DFT results

## W2O2Cl3F3 (space group Pm)
HSE results
remark: doubtful: it includes the strain energy of another functional's geometry
energy of formation: -1.82 eV per atom

## CsRbLi2ZrSe4 (space group P2)
GGA-PBEsol results
energy of formation: -1.30 eV per atom